Computed values

Q: What does r2SCAN0 give for Ba2SrIn2As2P2 (Cm) (remark: doubtful: it includes the strain energy of another functional's geometry)?
A: The mixing energy relative to Ba2SrIn2As4 and Ba2SrIn2P4 in the C2/m structure is 3.322 meV per atom.